Computed values

| Formula | Case | Theory | Remark | ¹⁷O QCC (C_Q) [MHz] | EFG asymmetry parameter η |
|---|---|---|---|---|---|
| amorphous phase of In-Ga-Zn-O with 3:1:1 cation stoichiometry | O atom (bonded to 2 In and 1 Ga; 3.58 Å from the defect) at an O vacancy with one H 3.6 Å away (charge -1; as H on metal; the missing O was bonded to 3 In; the metals nearest to the vacant site are Ga at 1.7 Å, In at 1.7 Å, In at 2.3 Å, In at 3.1 Å and In at 3.1 Å) | r2SCAN | such values missed their lab check; a learned potential made the glass; it may ionize in a larger cell; metals trap two of the electrons, and in HSE06 such forms are almost never as stable as charge +1 | 5.72 | 0.70 |
| amorphous In-Ga oxide (In:Ga = 1:1) | O atom (bonded to 2 In and 2 Ga; 3.03 Å from the defect) at an O vacancy (charge +2; the missing O was bonded to 3 Ga; nearest metals Ga at 2.2 Å, Ga at 2.2 Å, Ga at 2.8 Å, Ga at 2.9 Å and Ga at 3.5 Å) | r2SCAN | such values missed their lab check; a learned potential made the glass | 3.28 | 0.68 |